crystal & case & functional & remark & lower limit of log_10[R$_{uptake}$(Cu(111))/R$_{uptake}$(SiO$_{2}$)] at 150 °C & lower limit of log_10[R$_{uptake}$(Cu(111))/R$_{uptake}$(SiO$_{2}$)] at 250 °C & lower limit of log_10[R$_{uptake}$(Cu(111))/R$_{uptake}$(SiO$_{2}$)] at 350 °C & upper bound on log10 of the uptake-rate ratio, Cu(111) to SiO$_{2}$, at 150 °C & upper bound on log10 of the uptake-rate ratio, Cu(111) to SiO$_{2}$, at 250 °C & upper bound on log10 of the uptake-rate ratio, Cu(111) to SiO$_{2}$, at 350 °C \\
\hline
bare Cu(111) versus amorphous SiO2 with 4.1 OH per nm² & initial uptake of HfCl4 after the inhibitor trimethoxy(propyl)silane (100 Pa; a full layer wherever it stays), precursor at 10 Pa & transition-state theory on optB88-vdW//r2SCAN+rVV10 (no better than guessing on published processes) & r2SCAN+rVV10 missed its lab check on sticking probabilities; first steps on ideal surfaces, not a film's selectivity; one patch of a glass that a learned potential made; the limits are for a further step that takes 1 s or no time; the slab has a lower form; this approach missed its lab check on selectivity & -8.1 & -1.9 & -3.3 & 0.0 & 7.7 & 7.3 \\